Calculated properties

r2SCAN+D3(BJ) run on ScTaBi2Cl2 (P2/m) finished: calculated band gap = 0.00 eV
GW (G0W0 from PBEsol) run on CdZnS2 (R3m) finished: calculated band gap = 2.35 eV
PBE run on NiMnP2 (P-3m1), at the lattice parameters of MnNiAs2 finished: net magnetic moment = 0.61 μB/atom
PBEsol run on lanthanum yttrium oxide (P3m1) (remark: without LO-TO splitting) finished: highest zone-center phonon frequency = 492 cm-1
MACE-MPA-0 (machine-learned potential) run on TaVN2 (P4/mmm) (remark: not the ground state) finished: volume = 9.8 Å³/atom
LAK run on kesterite-type CZTSe (remark: doubtful: it includes the strain energy of another functional's geometry) finished: formation energy = -0.51 eV/atom; vs measured: formation enthalpy -391.91 kJ/mol, or -0.50773 eV/atom (298 K, calorimetry from elements)
LDA run on ZnCaO2 (P3m1) finished: shear modulus (Hill average) = 22.45 GPa, Young's modulus (Hill average) = 63.04 GPa, elastic constant C11 = 146.8 GPa, elastic constant C12 = 90.29 GPa, elastic constant C13 = 94.26 GPa
PBE run on SRO (I4/mcm), +2% [110] uniaxial strain finished: mean transverse strain = -0.487 %
PBEsol run on TiSeTe, 2D sheet finished: density of states within about 0.2 eV of the Fermi level = 0.447 states/eV per atom
PBEsol run on Mn5CdSe (P4/mmm) finished: volume = 14.2 Å³/atom
LDA run on Zn3CuO4 (P3m1) finished: density of states within about 0.2 eV of the Fermi level = 0.430 states/eV per atom, largest spin moment on one atom = 0.000 μB
PBE run on Ni3Rh5 (Cmm2), at the lattice parameters of Pt5Ni3 finished: mean distance to the nearest neighbour = 2.673 Å, mean distance from the Rh site to its 12 nearest neighbours = 2.715 Å
LDA run on diamond cubic tin finished: Poisson's ratio (Hill average) = 0.249, Vickers hardness (empirical estimate) = 4.156 GPa, longitudinal speed of sound in a polycrystal = 3.712 km/s, transverse speed of sound in a polycrystal = 2.145 km/s, elastic Debye temperature = 221.1 K; vs measured: Debye temperature 210 K (gray, calorimetric, low-temperature limit); Sn (I41/amd): longitudinal speed of sound 3320 m/s, or 3.32 km/s (298 K, rolled), transverse speed of sound 1.67 km/s (293 K, isotropic solid); Sn (beta (white tin), I41/amd): Poisson's ratio 0.33; Sn (body-centred tetragonal, I41/amd): Knoop hardness 7 kgf/mm², or 0.069 GPa
HSE06@PBE run on Ga2InN3 (P63mc), -1.5% (0001) biaxial strain, out-of-plane dimension fixed finished: calculated smallest direct gap = 1.571 eV
r2SCAN run on ordered InSe0.5S0.5, 2D sheet finished: ionization energy = 6.39 eV
PW91 run on Pt2Pb3S4Se (Cm) (remark: doubtful: it includes the strain energy of another functional's geometry) finished: formation energy = -0.29 eV/atom
r2SCAN run on Pb3ZrTi2O9 (P4/mmm) finished: hole mass (harmonic mean over directions) = 0.460 m_e
MACE-MPA-0 (machine-learned potential) run on ordered Ga0.5Al0.5 (Pm-3m) finished: volume = 17.7 Å³/atom
PET-OMAD-S (machine-learned potential) run on ScTaB4 (Pmmm), -0.5% biaxial strain in the (001) plane finished: volume = 9.1 Å³/atom
r2SCAN run on YTeI, 2D sheet finished: hole mass (harmonic mean over directions) = 0.646 m_e, mean in-plane Young's modulus of the sheet = 30.71 N/m
PBE run on PZT 50/50 (Pmm2) (remark: doubtful) finished: lattice constant c = 4.501 Å
GLLB-SC run on ordered Ga0.5Al0.5N (Pmn21), (100)-plane biaxial strain: +3% finished: hole mass (harmonic mean over directions) = 0.614 m_e
PBE run on NiCoSi2 (Pmc21), pressure: 12 GPa finished: lattice constant a = 3.006 Å, lattice constant b = 5.753 Å, lattice constant c = 5.208 Å, density = 6.408 g/cm³, mean distance to the nearest neighbour = 2.245 Å, shortest distance from Ni to its first shell of neighbours = 2.268 Å
PBE run on CSi2N4 (P21/m) finished: hole mass (harmonic mean over directions) = 1.021 m_e